DFT results

Compound, Space group, Method, Result
Nb4Te17I4, "C2/c, no. 15", r²SCAN+rVV10, cell volume per atom 34.6 Å³ per atom
Rb3K2PuO6, "C2/m, no. 12", HSE06, "calculated smallest direct band-gap energy Eg,dir 3.54 eV"
LaPd2SbAs, "P4/nmm, no. 129", r²SCAN, magnitude of CQ(Sb) 39.7 MHz; maximum antimony nuclear quadrupole resonance (NQR) frequency 11.9 MHz; electric field gradient (EFG) Vzz at arsenic nuclei -9.36 ×10²¹ V/m²; quadrupole asymmetry parameter for arsenic 0.00; magnitude of CQ(As) 70.4 MHz; maximum arsenic nuclear quadrupole resonance (NQR) frequency 35.2 MHz
K3Mg2CdF9, "P-3m1, no. 164", r²SCAN, hull distance 10 meV per atom; cohesive energy (E_coh) 4.27 eV per atom; mass per unit volume 3.58 g/cm3
Hf2CuBi, "P2_1/m, no. 11", r²SCAN, lightness (L*) 72; CIE a* 1; colour coordinate b* 0.00; CIELAB chroma 1
C14H10ClNO2, "P-1, no. 2", r²SCAN+rVV10 shifted to the HSE06 gap, "direct absorption edge (α = 1 μm⁻¹) 4.74 eV; calculated absorption onset energy minus bandgap 0.03 eV; direct absorption edge (α = 10 μm⁻¹) 4.89 eV; linear absorption coefficient (direct transitions, 589 nm) 0.00 per μm; maximum theoretical PV efficiency for a 0.5-micrometer-thick absorber (direct absorption only) 0.0 %"
LiNpTiS4, "Imma, no. 74", r²SCAN, Np magnetic moment 3.34 μ_B; Ti magnetic moment 0.36 μ_B
GdTl3, "Pm-3m, no. 221", r²SCAN, electric field gradient (EFG) Vzz at thallium nuclei 28.4 ×10²¹ V/m²; quadrupole asymmetry parameter for thallium 0.01
SrCo2Ga5, "Immm, no. 71", r²SCAN, ΔHf -0.29 eV per atom
RbCu2MnCl8, "P-1, no. 2", r²SCAN+U+rVV10 shifted to the HSE06 gap, long-wavelength refractive index 1.98; electronic dielectric constant 3.91; real refractive index (589 nm) 2.15; birefringence in the long-wavelength limit 0.256; birefringence value (Δn) at λ = 589 nm 0.503; direct absorption edge (α = 1 μm⁻¹) 1.75 eV
Bi2O2(SO4), "C2/c, no. 15", r²SCAN shifted to the HSE06 gap + spin-orbit coupling, long-wavelength refractive index 2.22; electronic dielectric constant 4.93; real refractive index (589 nm) 2.31; birefringence in the long-wavelength limit 0.110; birefringence value (Δn) at λ = 589 nm 0.128; Vd 19
C23H24Cl2CoN5O2P, "P1, no. 1", r²SCAN+rVV10, ΔHf -0.17 eV per atom
VPd6Ag3, "P2_1/m, no. 11", r²SCAN, shortest V–Pd distance 2.57 Å; Pd–Pd nearest-neighbor distance 2.68 Å; shortest Pd–Ag distance 2.77 Å
Ag5In2Cl12, "C2/m, no. 12", r²SCAN+rVV10, Ag 4d projected DOS at the Fermi level (states/eV per Ag atom) 0.14; In 5s projected DOS at the Fermi level (states/eV per In atom) 0.002; In 5p projected DOS at the Fermi level (states/eV per In atom) 0.002; Cl 3p projected DOS at the Fermi level (states/eV per Cl atom) 0.073
NaGe2N3, "Cmc2_1, no. 36", r²SCAN, Bader partial charge averaged over Na sites 0.85 e; Bader partial charge averaged over Ge sites 2.12 e; Bader partial charge averaged over N sites -1.70 e
Sc2ZrAuN, P4/mmm, r²SCAN, DOS at EF with SOC 0.56 per eV per atom
Y2AgSi3, Fmmm, r²SCAN, "abs. cross section per particle volume (small sphere in water, 400–700 nm) 14 μm²/μm³; abs. cross section per particle volume (small sphere in water, 700–1350 nm) 5.0 μm²/μm³"
Ac2CrTeO8, "P-1, no. 2", r²SCAN shifted to the HSE06 gap, long-wavelength refractive index 2.00; electronic dielectric constant 4.01; real refractive index (589 nm) 2.08; birefringence in the long-wavelength limit 0.227; birefringence value (Δn) at λ = 589 nm 0.283; direct absorption edge (α = 1 μm⁻¹) 2.44 eV
BaLa2TiN4, "Cmcm, no. 63", r²SCAN, B0 105 GPa
Cu7Ag3, "P4/mmm, no. 123", r²SCAN, number of electrons in occupied 3d states per Cu atom 9.8; centre of gravity of the occupied Cu 3d states with respect to the Fermi energy -2.94 eV; number of electrons in occupied 4d states per Ag atom 9.9; centre of gravity of the occupied Ag 4d states with respect to the Fermi energy -4.88 eV
TlCu2MnS4, "I-42m, no. 121", r²SCAN, imaginary dielectric function ε2 (interband only) at 0.5 eV 15; imaginary dielectric function ε2 (interband only) at 0.75 eV 11; imaginary dielectric function ε2 (interband only) at 1 eV 4.4; imaginary dielectric function ε2 (interband only) at 1.25 eV 2.5; imaginary dielectric function ε2 (interband only) at 1.5 eV 3.4; imaginary dielectric function ε2 (interband only) at 2 eV 4.8
Y2IrPdGa4, "Amm2, no. 38", r²SCAN, "abs. cross section per particle volume (small sphere in water, 400–700 nm) 18 μm²/μm³; abs. cross section per particle volume (small sphere in water, 700–1350 nm) 6.1 μm²/μm³"
Y2Ag3SnSe6, C2/m, r²SCAN, number of electrons in occupied 4d states per Ag atom 9.9; centre of gravity of the occupied Ag 4d states with respect to the Fermi energy -3.61 eV; number of electrons in occupied 4d states per Y atom 1.8; number of electrons in occupied 5s states per Sn atom 1.7; centre of gravity of the occupied Sn 5s states with respect to the Fermi energy -6.29 eV; number of electrons in occupied 5p states per Sn atom 1.8
Sc2Se, "C2/m, no. 12", r²SCAN, ΔHf -1.12 eV per atom